Simulation summary

RPBE run on interstitial O at the asymmetric 52.2° grain boundary (3 -4 0)/(2 -11 10) (Σ75) in fcc Ir, site ranked 68 of 132 from the most stable by a learned potential, 0.9 solute atoms per nm² (remark: not checked against measurements) finished: solute segregation energy with respect to the most stable solute site in bulk Ir (negative for attraction) = -0.38 eV